Computed values

Task: estimate the PBEsol on r2SCAN+rVV10 geometries result for a free-standing (-111) film of 6 cation layers cut from monoclinic (P21/c) Hf0.5Zr0.5O2 (Hf and Zr in alternate planes, with 2 H2O taken up on each face, doped with 1 Ti for Hf per 44 Å² cell, dopants in the second cation layer at the face with the higher vacuum level before doping) (remark: not checked against measurements; sensitive to the arrangement of H).
Answer: doping-induced change in the work function difference between faces (initially higher vacuum-level face minus initially lower) 0.17 eV